Relaxed structures from a DFT study of Ta at the coincidence interface of Cu(111) with Al-terminated α-Al2O3(0001)

They can include metastable forms and reference structures, such as a clean host or a free molecule. Learned potentials proposed many of the starting structures, and made any amorphous part.

A periodic cell (Al32Cu94O48Ta), relaxed in r2SCAN with the first 29 atoms held:
175
Lattice="8.8491 2.1896 0 -6.3208 6.5688 0 0 0 25.072" pbc="T T T"
O 0.329 1.472 20.946
O -5.209 5.547 20.946
O 1.09 8.306 20.946
O -2.054 2.278 20.986
O 4.766 2.576 20.965
O 2.378 3.343 20.965
O -0.176 3.919 20.971
O -2.837 4.761 20.971
O 4.236 5.027 20.965
O 1.584 5.838 20.986
O -0.777 6.645 20.971
O -3.319 7.209 20.986
Al 1.89 1.812 21.514
Al 6.335 2.918 21.514
Al -1.263 5.108 21.515
Al 3.155 6.215 21.514
Cu -2.489 2.88 23.58
Cu 0.013 2.957 23.582
Cu -3.765 5.079 23.582
Cu 1.279 5.161 23.58
Cu -2.58 7.284 23.58
Cu -0.038 7.289 23.582
Cu 2.517 2.939 23.73
Cu 5.046 2.898 23.73
Cu 3.817 5.109 23.73
Cu 1.235 0.764 23.788
Cu 7.571 2.875 23.788
Cu 2.574 7.307 23.788
Cu -1.263 5.108 23.91
Cu -1.251 2.242 0.635
Cu -3.778 6.569 0.644
Cu 1.233 6.593 0.643
Cu -0.002 0.024 0.725
Cu 1.246 2.234 0.681
Cu 3.776 2.207 0.656
Cu 6.312 2.193 0.687
Cu -2.561 4.369 0.683
Cu 0.047 4.398 0.682
Cu 2.529 4.42 0.654
Cu 5.071 4.393 0.654
Cu -1.283 6.638 0.673
Cu 3.814 6.6 0.679
Cu -0.009 1.514 2.729
Cu 2.517 1.501 2.706
Cu 5.043 1.514 2.735
Cu -1.265 3.702 2.712
Cu 1.271 3.699 2.733
Cu 3.787 3.694 2.706
Cu 6.327 3.697 2.703
Cu -5.058 5.881 2.733
Cu -2.533 5.881 2.713
Cu -0.014 5.888 2.711
Cu 2.519 5.894 2.708
Cu 5.041 5.877 2.729
Cu 1.253 8.072 2.737
Cu 1.254 0.799 4.778
Cu -2.54 2.993 4.763
Cu -0.013 2.993 4.775
Cu 2.522 2.992 4.774
Cu 5.051 2.997 4.771
Cu 7.575 2.994 4.786
Cu -3.805 5.18 4.779
Cu -1.276 5.182 4.781
Cu 1.252 5.189 4.777
Cu 3.779 5.174 4.776
Cu -2.543 7.367 4.775
Cu -0.01 7.362 4.784
Cu 2.514 7.365 4.793
Cu -0.016 0.094 6.836
Cu -1.292 2.295 6.833
Cu 1.25 2.284 6.818
Cu 3.777 2.287 6.82
Cu 6.311 2.281 6.831
Cu -2.554 4.48 6.829
Cu -0.022 4.473 6.83
Cu 2.514 4.485 6.836
Cu 5.051 4.468 6.833
Cu -3.809 6.662 6.844
Cu -1.276 6.665 6.84
Cu 3.774 6.658 6.838
Cu 1.251 6.659 6.877
Cu -0.029 1.592 8.871
Cu 2.517 1.573 8.908
Cu 5.019 1.587 8.865
Cu -1.33 3.798 8.892
Cu 1.262 3.781 8.854
Cu 3.777 3.776 8.868
Cu 6.319 3.758 8.921
Cu -0.02 5.921 8.913
Cu 5.04 5.919 8.875
Cu -5.096 5.96 8.913
Cu -2.527 5.978 8.9
Cu 1.259 8.162 8.908
Cu 2.525 5.968 8.967
Cu -0.023 3.193 10.823
Cu -3.762 5.146 10.817
Cu -0.065 7.464 10.823
Cu 5.013 3.041 10.916
Cu 2.493 3.15 10.935
Cu 7.517 3.019 11.047
Cu 1.253 5.248 11.047
Cu 3.839 5.255 11.02
Ta 1.22 0.911 11.081
Cu -2.51 3.021 11.088
Cu -1.295 5.314 11.08
Cu 2.491 7.418 11.124
Cu -2.515 7.485 11.118
Cu -0.689 2.384 12.852
Cu 3.8 3.642 12.86
Cu -3.787 6.13 12.865
Cu 0.73 6.787 12.853
Al 1.268 4.34 13.639
Al 5.672 5.472 13.645
Al -1.875 7.656 13.667
Al 2.507 8.71 13.653
O 0.773 2.832 14.321
O -1.608 3.586 14.321
O 5.203 3.951 14.344
O -4.225 4.47 14.323
O 2.814 4.683 14.347
O -0.313 7.969 14.314
O -1.055 1.135 14.396
O 3.372 2.251 14.368
O 0.211 5.511 14.364
O -2.376 6.146 14.366
O -4.793 6.889 14.384
O 2.04 7.213 14.374
Al 1.897 1.819 15.312
Al 6.315 2.891 15.3
Al -1.264 5.077 15.294
Al 3.177 6.181 15.295
Al -0.636 2.529 15.632
Al 3.795 3.632 15.635
Al -3.787 5.818 15.639
Al 0.639 6.907 15.639
O 4.946 2.558 16.544
O -0.282 4.064 16.544
O -2.636 4.746 16.545
O 4.149 5.165 16.545
O -0.87 6.45 16.547
O 3.557 7.547 16.549
O 2.879 0.787 16.556
O 0.524 1.474 16.554
O 7.299 1.876 16.554
O 2.29 3.174 16.551
O 6.709 4.263 16.55
O 1.793 5.842 16.554
Al 1.263 4.365 17.466
Al 5.69 5.458 17.467
Al -1.895 7.647 17.466
Al 2.529 8.744 17.459
Al 1.898 1.815 17.914
Al 6.321 2.908 17.909
Al -1.263 5.097 17.908
Al 3.161 6.191 17.908
O -0.975 1.031 18.759
O 3.452 2.123 18.769
O 0.854 3.01 18.763
O -1.776 3.603 18.769
O 5.28 4.102 18.769
O -4.132 4.313 18.76
O 2.65 4.696 18.77
O 0.29 5.405 18.768
O -2.303 6.291 18.769
O -4.932 6.885 18.761
O 2.118 7.384 18.761
O -0.511 7.978 18.762
Al -0.635 2.55 19.802
Al 3.793 3.645 19.812
Al -3.79 5.837 19.802
Al 0.635 6.926 19.802
Al 4.432 1.098 20.041
Al 1.266 4.367 20.041
Al 5.681 5.474 20.04
Al 2.529 8.756 20.025

A slab (Al32Cu94O48Ta), relaxed in r2SCAN with the first 29 atoms held:
175
Lattice="8.8491 2.1896 0 -6.3208 6.5688 0 0 0 36.88" pbc="T T F"
O 0.33 1.472 13.375
O -2.054 2.278 13.415
O 4.767 2.576 13.393
O 2.378 3.343 13.393
O -0.175 3.919 13.4
O -2.837 4.761 13.4
O 4.237 5.027 13.393
O -5.208 5.547 13.375
O 1.584 5.838 13.415
O -0.777 6.645 13.4
O -3.318 7.209 13.415
O 1.09 8.306 13.375
Al 1.89 1.812 13.943
Al 6.336 2.918 13.943
Al -1.263 5.108 13.944
Al 3.155 6.215 13.943
Cu -2.489 2.88 16.008
Cu 0.013 2.957 16.011
Cu -3.764 5.079 16.011
Cu 1.28 5.161 16.008
Cu -2.579 7.284 16.008
Cu -0.038 7.289 16.011
Cu 1.235 0.764 16.216
Cu 2.517 2.939 16.158
Cu 5.047 2.898 16.158
Cu 7.571 2.875 16.216
Cu 3.818 5.109 16.158
Cu 2.575 7.307 16.216
Cu -1.263 5.108 16.338
Al -3.159 3.284 6.5
Al 1.266 4.379 6.5
Al -6.319 6.568 6.5
Al -1.895 7.663 6.5
O -1.109 1.205 6.766
O 3.316 2.3 6.766
O 0.777 2.816 6.766
O -1.56 3.643 6.767
O 5.201 3.91 6.766
O -4.268 4.489 6.766
O 2.864 4.737 6.766
O 0.155 5.583 6.767
O -2.383 6.099 6.767
O -4.72 6.927 6.766
O 2.041 7.194 6.766
O -0.297 8.021 6.766
Al 1.898 1.824 7.718
Al 6.322 2.919 7.717
Al -1.263 5.108 7.72
Al 3.162 6.203 7.717
Al -0.631 2.554 7.954
Al 3.794 3.649 7.954
Al -3.791 5.838 7.954
Al 0.633 6.933 7.954
O 2.886 0.793 8.974
O 0.511 1.485 8.972
O 7.309 1.888 8.972
O 4.935 2.58 8.975
O 2.298 3.195 8.975
O -0.276 4.077 8.976
O 6.721 4.29 8.974
O -2.649 4.77 8.976
O 4.149 5.171 8.975
O 1.775 5.863 8.974
O -0.863 6.478 8.976
O 3.561 7.573 8.972
Al -3.159 3.284 9.879
Al 1.265 4.378 9.879
Al -6.319 6.568 9.873
Al -1.894 7.663 9.879
Al 1.899 1.825 10.303
Al 6.321 2.919 10.303
Al -1.263 5.109 10.305
Al 3.162 6.202 10.303
O -0.982 1.035 11.194
O 3.445 2.126 11.204
O 0.86 3.013 11.196
O -1.775 3.619 11.204
O 5.287 4.108 11.203
O -4.139 4.317 11.195
O 2.65 4.712 11.203
O 0.284 5.41 11.204
O -2.297 6.298 11.204
O -4.931 6.902 11.194
O 2.124 7.389 11.194
O -0.51 7.995 11.196
Al -0.633 2.554 12.204
Al 3.794 3.649 12.213
Al -3.79 5.84 12.204
Al 0.634 6.931 12.204
Al -6.319 6.568 12.437
Al 4.433 1.099 12.451
Al 1.266 4.371 12.451
Al 5.682 5.477 12.451
Cu -1.249 2.214 18.144
Cu -3.777 6.542 18.14
Cu 1.235 6.564 18.143
Cu 1.248 2.204 18.185
Cu 3.778 2.18 18.16
Cu 6.316 2.164 18.185
Cu -2.556 4.339 18.185
Cu 0.051 4.37 18.181
Cu 2.534 4.395 18.16
Cu 5.072 4.362 18.158
Cu -1.281 6.61 18.185
Cu 3.818 6.571 18.186
Cu 2.53 8.754 18.235
Cu 2.522 1.441 20.215
Cu -0.001 1.459 20.247
Cu 5.049 1.463 20.243
Cu -1.255 3.649 20.218
Cu 1.275 3.644 20.242
Cu 3.793 3.642 20.221
Cu 6.332 3.64 20.218
Cu -5.05 5.827 20.248
Cu -2.532 5.826 20.218
Cu -0.008 5.833 20.224
Cu 2.523 5.841 20.217
Cu 5.051 5.815 20.238
Cu 1.257 8.015 20.245
Cu 1.259 0.715 22.305
Cu -2.517 2.913 22.28
Cu -0.004 2.917 22.298
Cu 2.527 2.905 22.286
Cu 5.059 2.917 22.294
Cu 7.584 2.908 22.308
Cu -3.792 5.088 22.293
Cu -1.275 5.103 22.294
Cu 1.256 5.109 22.288
Cu 3.785 5.099 22.292
Cu -2.537 7.283 22.286
Cu -0.009 7.289 22.302
Cu 2.521 7.29 22.308
Cu 1.254 2.177 24.346
Cu 3.788 2.176 24.335
Cu 2.515 4.37 24.338
Cu 5.069 4.381 24.337
Cu -1.262 2.18 24.372
Cu 6.315 2.179 24.372
Cu -2.533 4.363 24.369
Cu -0.02 4.379 24.352
Cu -3.802 6.537 24.353
Cu -1.28 6.56 24.366
Cu 1.248 6.564 24.379
Cu 3.783 6.555 24.365
Cu 2.52 8.744 24.392
Cu 2.52 1.427 26.387
Cu 5.034 1.442 26.42
Cu -1.275 3.626 26.444
Cu 1.241 3.644 26.394
Cu 3.814 3.648 26.367
Cu 6.336 3.64 26.427
Cu -5.068 5.809 26.45
Cu -2.538 5.813 26.432
Cu -0.025 5.829 26.436
Cu 2.505 5.818 26.416
Cu 5.055 5.827 26.422
Cu 0.012 1.453 26.451
Cu 1.246 8.024 26.463
Cu 1.273 0.642 28.527
Cu -2.571 2.896 28.522
Cu -0.063 2.899 28.537
Ta 2.565 2.924 28.54
Cu 5.16 2.851 28.461
Cu 7.627 2.914 28.533
Cu -3.779 5.103 28.5
Cu -1.276 5.056 28.488
Cu 1.184 5.139 28.521
Cu 3.747 5.229 28.459
Cu -2.485 7.211 28.521
Cu -0.013 7.282 28.502
Cu 2.483 7.29 28.503
Cu 4.763 4.226 30.332
Cu 1.215 2.118 30.488
Cu 3.696 2.053 30.56
Cu 2.345 4.329 30.563

A slab (Al32Cu94O48Ta), relaxed in r2SCAN with the first 29 atoms held:
175
Lattice="8.8491 2.1896 0 -6.3208 6.5688 0 0 0 36.88" pbc="T T F"
O 0.33 1.472 13.375
O -2.054 2.278 13.415
O 4.767 2.576 13.393
O 2.378 3.343 13.393
O -0.175 3.919 13.4
O -2.837 4.761 13.4
O 4.237 5.027 13.393
O -5.208 5.547 13.375
O 1.584 5.838 13.415
O -0.777 6.645 13.4
O -3.318 7.209 13.415
O 1.09 8.306 13.375
Al 1.89 1.812 13.943
Al 6.336 2.918 13.943
Al -1.263 5.108 13.944
Al 3.155 6.215 13.943
Cu -2.489 2.88 16.008
Cu 0.013 2.957 16.011
Cu -3.764 5.079 16.011
Cu 1.28 5.161 16.008
Cu -2.579 7.284 16.008
Cu -0.038 7.289 16.011
Cu 1.235 0.764 16.216
Cu 2.517 2.939 16.158
Cu 5.047 2.898 16.158
Cu 7.571 2.875 16.216
Cu 3.818 5.109 16.158
Cu 2.575 7.307 16.216
Cu -1.263 5.108 16.338
Al -3.159 3.283 6.499
Al 1.266 4.379 6.499
Al -6.319 6.568 6.499
Al -1.895 7.663 6.499
O -1.109 1.205 6.765
O 3.316 2.299 6.765
O 0.777 2.815 6.766
O -1.56 3.643 6.766
O 5.201 3.909 6.765
O -4.268 4.489 6.766
O 2.864 4.737 6.765
O 0.155 5.583 6.767
O -2.383 6.099 6.767
O -4.721 6.927 6.765
O 2.041 7.194 6.765
O -0.297 8.021 6.766
Al 1.898 1.824 7.717
Al 6.322 2.919 7.717
Al -1.263 5.108 7.719
Al 3.162 6.203 7.717
Al -0.631 2.554 7.953
Al 3.794 3.649 7.954
Al -3.791 5.838 7.953
Al 0.633 6.933 7.953
O 2.886 0.793 8.973
O 0.511 1.485 8.971
O 7.309 1.888 8.971
O 4.935 2.58 8.974
O 2.298 3.195 8.974
O -0.276 4.077 8.975
O 6.721 4.29 8.973
O -2.649 4.77 8.975
O 4.149 5.171 8.974
O 1.775 5.863 8.973
O -0.863 6.478 8.975
O 3.561 7.573 8.971
Al -3.159 3.284 9.878
Al 1.265 4.378 9.878
Al -6.319 6.568 9.872
Al -1.894 7.663 9.878
Al 1.899 1.825 10.303
Al 6.321 2.919 10.302
Al -1.263 5.108 10.305
Al 3.162 6.201 10.303
O -0.982 1.035 11.193
O 3.445 2.126 11.203
O 0.86 3.013 11.195
O -1.775 3.618 11.204
O 5.287 4.108 11.203
O -4.139 4.317 11.195
O 2.65 4.712 11.203
O 0.284 5.409 11.204
O -2.297 6.297 11.204
O -4.931 6.902 11.193
O 2.124 7.388 11.193
O -0.51 7.994 11.195
Al -0.633 2.554 12.204
Al 3.794 3.648 12.213
Al -3.79 5.84 12.204
Al 0.635 6.931 12.204
Al -6.319 6.568 12.437
Al 4.433 1.099 12.451
Al 1.267 4.37 12.451
Al 5.683 5.476 12.451
Cu -1.251 2.212 18.144
Cu -3.776 6.538 18.143
Cu 1.235 6.561 18.144
Cu 1.249 2.203 18.183
Cu 3.776 2.179 18.158
Cu 6.315 2.161 18.184
Cu -2.557 4.337 18.183
Cu 0.047 4.368 18.185
Cu 2.531 4.39 18.157
Cu 5.071 4.364 18.159
Cu -1.281 6.608 18.186
Cu 3.815 6.57 18.185
Cu 2.527 8.754 18.232
Cu 2.52 1.44 20.214
Cu -0.003 1.457 20.242
Cu 5.047 1.461 20.241
Cu -1.263 3.644 20.227
Cu 1.275 3.64 20.242
Cu 3.791 3.638 20.216
Cu 6.328 3.639 20.215
Cu -5.053 5.825 20.242
Cu -2.529 5.82 20.226
Cu -0.011 5.829 20.228
Cu 2.52 5.833 20.213
Cu 5.05 5.817 20.239
Cu 1.255 8.012 20.243
Cu 1.257 0.714 22.301
Cu -2.532 2.907 22.291
Cu -0.004 2.911 22.293
Cu 2.529 2.903 22.289
Cu 5.053 2.911 22.293
Cu 7.58 2.905 22.296
Cu -3.795 5.091 22.299
Cu -1.274 5.093 22.311
Cu 1.255 5.099 22.291
Cu 3.783 5.092 22.281
Cu -2.538 7.281 22.287
Cu -0.013 7.281 22.298
Cu 2.521 7.28 22.295
Cu -1.267 2.179 24.35
Cu 1.257 2.171 24.348
Cu 2.518 4.359 24.349
Cu 5.049 4.371 24.35
Cu 3.788 2.172 24.351
Cu 6.312 2.166 24.356
Cu -2.541 4.36 24.385
Cu -0.01 4.36 24.364
Cu -3.802 6.546 24.364
Cu 3.784 6.539 24.353
Cu -1.288 6.553 24.369
Cu 1.254 6.551 24.362
Cu 2.513 8.737 24.361
Cu 2.524 1.431 26.403
Cu 5.035 1.434 26.433
Cu -0.011 1.45 26.431
Cu 1.242 3.611 26.433
Cu 3.8 3.642 26.394
Cu 6.332 3.64 26.384
Cu -5.071 5.786 26.391
Cu -0.029 5.832 26.396
Cu 2.532 5.8 26.421
Cu 1.25 7.995 26.433
Cu -1.256 3.635 26.462
Cu -2.553 5.829 26.464
Cu 5.038 5.808 26.454
Cu 1.268 0.598 28.404
Cu 2.589 2.922 28.395
Cu 5.133 2.893 28.393
Cu 1.196 5.189 28.397
Cu 7.626 2.807 28.49
Cu -2.568 2.938 28.485
Cu -3.797 5.065 28.5
Cu -1.315 5.132 28.526
Cu 2.536 7.249 28.476
Cu -0.044 7.269 28.501
Cu 3.754 5.07 28.621
Cu -2.568 7.32 28.606
Ta 0.009 2.873 28.752
Cu 6.352 3.664 30.311
Cu 1.849 1.724 30.381
Cu 3.936 3.079 30.398
Cu 1.714 4.109 30.395

A slab (Al32Cu94O48Ta), relaxed in r2SCAN with the first 29 atoms held:
175
Lattice="8.8491 2.1896 0 -6.3208 6.5688 0 0 0 36.88" pbc="T T F"
O 0.33 1.472 13.375
O -2.054 2.278 13.415
O 4.767 2.576 13.393
O 2.378 3.343 13.393
O -0.175 3.919 13.4
O -2.837 4.761 13.4
O 4.237 5.027 13.393
O -5.208 5.547 13.375
O 1.584 5.838 13.415
O -0.777 6.645 13.4
O -3.318 7.209 13.415
O 1.09 8.306 13.375
Al 1.89 1.812 13.943
Al 6.336 2.918 13.943
Al -1.263 5.108 13.944
Al 3.155 6.215 13.943
Cu -2.489 2.88 16.008
Cu 0.013 2.957 16.011
Cu -3.764 5.079 16.011
Cu 1.28 5.161 16.008
Cu -2.579 7.284 16.008
Cu -0.038 7.289 16.011
Cu 1.235 0.764 16.216
Cu 2.517 2.939 16.158
Cu 5.047 2.898 16.158
Cu 7.571 2.875 16.216
Cu 3.818 5.109 16.158
Cu 2.575 7.307 16.216
Cu -1.263 5.108 16.338
Al -3.159 3.283 6.5
Al 1.266 4.379 6.5
Al -6.319 6.568 6.5
Al -1.895 7.663 6.5
O -1.109 1.205 6.766
O 3.316 2.299 6.766
O 0.777 2.815 6.766
O -1.56 3.643 6.767
O 5.201 3.909 6.766
O -4.268 4.488 6.766
O 2.864 4.737 6.766
O 0.155 5.583 6.767
O -2.383 6.099 6.767
O -4.721 6.927 6.766
O 2.041 7.194 6.766
O -0.297 8.021 6.766
Al 1.898 1.824 7.717
Al 6.322 2.919 7.717
Al -1.263 5.108 7.72
Al 3.162 6.203 7.717
Al -0.631 2.554 7.954
Al 3.794 3.649 7.954
Al -3.791 5.838 7.954
Al 0.633 6.933 7.954
O 2.886 0.793 8.974
O 0.511 1.485 8.972
O 7.309 1.888 8.972
O 4.935 2.58 8.975
O 2.298 3.195 8.975
O -0.276 4.077 8.976
O 6.721 4.29 8.974
O -2.649 4.77 8.976
O 4.149 5.171 8.975
O 1.775 5.863 8.974
O -0.863 6.478 8.976
O 3.561 7.573 8.972
Al -3.159 3.284 9.879
Al 1.265 4.378 9.879
Al -6.319 6.568 9.873
Al -1.894 7.663 9.879
Al 1.899 1.825 10.303
Al 6.321 2.919 10.303
Al -1.263 5.108 10.305
Al 3.162 6.201 10.303
O -0.982 1.035 11.194
O 3.445 2.126 11.203
O 0.86 3.013 11.196
O -1.775 3.618 11.204
O 5.287 4.108 11.203
O -4.139 4.317 11.196
O 2.65 4.712 11.203
O 0.284 5.409 11.204
O -2.297 6.297 11.204
O -4.931 6.902 11.194
O 2.124 7.388 11.194
O -0.509 7.995 11.196
Al -0.633 2.554 12.204
Al 3.794 3.648 12.213
Al -3.79 5.84 12.204
Al 0.635 6.931 12.204
Al -6.319 6.568 12.437
Al 4.433 1.099 12.451
Al 1.266 4.37 12.451
Al 5.683 5.476 12.451
Cu -1.25 2.211 18.144
Cu -3.776 6.538 18.142
Cu 1.235 6.562 18.143
Cu 1.25 2.203 18.181
Cu 3.777 2.178 18.158
Cu 6.315 2.16 18.182
Cu -2.56 4.338 18.183
Cu 0.046 4.367 18.185
Cu 2.531 4.392 18.159
Cu 5.072 4.362 18.158
Cu -1.281 6.606 18.188
Cu 3.815 6.569 18.184
Cu 2.528 8.753 18.234
Cu 2.52 1.439 20.212
Cu 0 1.458 20.24
Cu 5.048 1.461 20.242
Cu -1.264 3.645 20.222
Cu 1.276 3.64 20.239
Cu 3.793 3.638 20.217
Cu 6.329 3.636 20.213
Cu -5.05 5.822 20.244
Cu -2.528 5.82 20.227
Cu -0.009 5.828 20.227
Cu 2.521 5.838 20.215
Cu 5.05 5.816 20.243
Cu 1.256 8.011 20.246
Cu 1.258 0.712 22.297
Cu -2.528 2.903 22.288
Cu -0.004 2.915 22.285
Cu 2.527 2.902 22.284
Cu 5.056 2.911 22.293
Cu 7.585 2.908 22.293
Cu -3.792 5.087 22.303
Cu -1.273 5.094 22.307
Cu 1.259 5.101 22.293
Cu 3.781 5.093 22.288
Cu -2.538 7.28 22.286
Cu -0.01 7.282 22.297
Cu 2.523 7.283 22.306
Cu 1.256 2.171 24.338
Cu 3.786 2.172 24.342
Cu 5.049 4.367 24.35
Cu -1.256 2.183 24.351
Cu 6.319 2.17 24.351
Cu -2.538 4.351 24.384
Cu -0.013 4.369 24.356
Cu 2.518 4.359 24.352
Cu -3.801 6.543 24.358
Cu 3.79 6.537 24.363
Cu -1.284 6.554 24.362
Cu 1.256 6.559 24.373
Cu 2.518 8.744 24.372
Cu 2.53 1.425 26.41
Cu 5.043 1.431 26.425
Cu -0.005 1.465 26.432
Cu 1.225 3.628 26.385
Cu 3.791 3.634 26.401
Cu 6.346 3.644 26.367
Cu -5.07 5.782 26.395
Cu -0.033 5.835 26.407
Cu 2.53 5.801 26.429
Cu -1.256 3.635 26.459
Cu -2.554 5.815 26.463
Cu 5.041 5.791 26.471
Cu 1.264 8.014 26.451
Cu 1.188 0.587 28.394
Cu 2.451 2.939 28.365
Cu 5.13 2.943 28.364
Cu 1.195 5.16 28.397
Cu 7.607 2.899 28.497
Cu -2.49 2.951 28.491
Cu -3.807 5.025 28.531
Cu -1.236 5.088 28.544
Cu 2.545 7.225 28.496
Cu 0.034 7.309 28.525
Cu 3.756 5.034 28.644
Cu 0.019 2.874 28.687
Ta -2.559 7.309 28.712
Cu 6.226 3.628 30.328
Cu 1.807 4.062 30.343
Cu 1.857 1.622 30.377
Cu 3.923 2.844 30.398

A slab (Al32Cu94O48Ta, net moment 1.4 μB), relaxed in r2SCAN with the first 29 atoms held:
175
Lattice="8.8491 2.1896 0 -6.3208 6.5688 0 0 0 36.88" pbc="T T F"
O 0.33 1.472 13.375
O -2.054 2.278 13.415
O 4.767 2.576 13.393
O 2.378 3.343 13.393
O -0.175 3.919 13.4
O -2.837 4.761 13.4
O 4.237 5.027 13.393
O -5.208 5.547 13.375
O 1.584 5.838 13.415
O -0.777 6.645 13.4
O -3.318 7.209 13.415
O 1.09 8.306 13.375
Al 1.89 1.812 13.943
Al 6.336 2.918 13.943
Al -1.263 5.108 13.944
Al 3.155 6.215 13.943
Cu -2.489 2.88 16.008
Cu 0.013 2.957 16.011
Cu -3.764 5.079 16.011
Cu 1.28 5.161 16.008
Cu -2.579 7.284 16.008
Cu -0.038 7.289 16.011
Cu 1.235 0.764 16.216
Cu 2.517 2.939 16.158
Cu 5.047 2.898 16.158
Cu 7.571 2.875 16.216
Cu 3.818 5.109 16.158
Cu 2.575 7.307 16.216
Cu -1.263 5.108 16.338
Al -3.159 3.283 6.5
Al 1.266 4.379 6.5
Al -6.319 6.568 6.5
Al -1.895 7.663 6.5
O -1.109 1.205 6.766
O 3.316 2.299 6.766
O 0.777 2.815 6.766
O -1.56 3.643 6.767
O 5.201 3.909 6.766
O -4.268 4.488 6.766
O 2.864 4.737 6.766
O 0.155 5.583 6.767
O -2.383 6.099 6.767
O -4.721 6.927 6.766
O 2.041 7.194 6.766
O -0.297 8.021 6.766
Al 1.898 1.824 7.718
Al 6.322 2.919 7.718
Al -1.263 5.108 7.72
Al 3.162 6.203 7.718
Al -0.631 2.554 7.954
Al 3.794 3.649 7.954
Al -3.791 5.838 7.954
Al 0.633 6.933 7.954
O 2.886 0.793 8.974
O 0.511 1.485 8.972
O 7.309 1.888 8.972
O 4.935 2.58 8.975
O 2.298 3.194 8.975
O -0.276 4.077 8.976
O 6.721 4.29 8.974
O -2.649 4.77 8.976
O 4.149 5.171 8.975
O 1.775 5.863 8.974
O -0.863 6.478 8.976
O 3.561 7.573 8.972
Al -3.159 3.284 9.879
Al 1.265 4.378 9.879
Al -6.319 6.568 9.873
Al -1.894 7.663 9.879
Al 1.899 1.825 10.303
Al 6.32 2.919 10.303
Al -1.263 5.108 10.305
Al 3.162 6.201 10.303
O -0.982 1.035 11.194
O 3.445 2.126 11.203
O 0.86 3.013 11.196
O -1.775 3.618 11.204
O 5.287 4.108 11.203
O -4.139 4.317 11.196
O 2.65 4.712 11.203
O 0.284 5.409 11.204
O -2.297 6.297 11.204
O -4.931 6.902 11.194
O 2.124 7.388 11.194
O -0.51 7.995 11.196
Al -0.633 2.554 12.204
Al 3.794 3.648 12.213
Al -3.79 5.84 12.204
Al 0.634 6.931 12.204
Al -6.319 6.568 12.437
Al 4.433 1.099 12.451
Al 1.267 4.37 12.451
Al 5.683 5.476 12.451
Cu -1.25 2.21 18.145
Cu -3.775 6.538 18.14
Cu 1.237 6.563 18.143
Cu 1.247 2.202 18.183
Cu 3.777 2.177 18.159
Cu 6.316 2.162 18.186
Cu -2.557 4.337 18.184
Cu 0.047 4.368 18.185
Cu 2.532 4.392 18.157
Cu 5.072 4.362 18.159
Cu -1.28 6.608 18.185
Cu 3.817 6.57 18.184
Cu 2.529 8.754 18.235
Cu 2.518 1.438 20.209
Cu -0.002 1.457 20.248
Cu 5.05 1.458 20.244
Cu -1.261 3.642 20.224
Cu 1.276 3.639 20.24
Cu 3.792 3.636 20.218
Cu 6.33 3.636 20.221
Cu -5.049 5.823 20.244
Cu -2.527 5.821 20.222
Cu -0.006 5.831 20.222
Cu 2.524 5.835 20.215
Cu 5.051 5.812 20.239
Cu 1.258 8.012 20.249
Cu 1.257 0.712 22.303
Cu -2.525 2.901 22.294
Cu -0.004 2.913 22.297
Cu 2.527 2.898 22.285
Cu 5.055 2.907 22.296
Cu 7.583 2.904 22.312
Cu -3.79 5.084 22.29
Cu -1.265 5.096 22.295
Cu 1.26 5.103 22.287
Cu 3.787 5.089 22.288
Cu -2.542 7.281 22.28
Cu -0.008 7.284 22.303
Cu 2.527 7.283 22.303
Cu 1.251 2.167 24.349
Cu 3.784 2.166 24.346
Cu 2.52 4.356 24.338
Cu -3.805 6.531 24.35
Cu -1.263 2.175 24.377
Cu 6.316 2.17 24.376
Cu -2.522 4.358 24.359
Cu -0.006 4.369 24.359
Cu 5.058 4.357 24.355
Cu 3.794 6.544 24.352
Cu -1.29 6.559 24.352
Cu 1.255 6.561 24.366
Cu 2.518 8.736 24.391
Cu 2.513 1.407 26.374
Cu 5.037 1.44 26.43
Cu 1.249 3.62 26.393
Cu 3.791 3.624 26.395
Cu 6.33 3.629 26.437
Cu -5.072 5.784 26.436
Cu -2.548 5.806 26.432
Cu -0.038 5.841 26.387
Cu 2.52 5.816 26.387
Cu 5.069 5.809 26.399
Cu -0.006 1.443 26.453
Cu -1.25 3.628 26.454
Cu 1.25 8.011 26.478
Cu 1.239 0.63 28.447
Cu 2.516 2.836 28.373
Cu 1.198 5.135 28.384
Cu 3.792 5.13 28.426
Cu -2.506 2.909 28.493
Cu 5.109 2.867 28.465
Cu -3.792 5.059 28.5
Cu -1.278 5.097 28.488
Cu -2.55 7.235 28.493
Cu -0.028 7.276 28.524
Cu 0.002 2.921 28.601
Cu 7.606 2.909 28.552
Cu 2.499 7.25 28.551
Cu 1.393 1.996 30.422
Cu 3.829 2.206 30.445
Ta 2.398 4.328 30.394
Cu 4.974 4.337 30.39
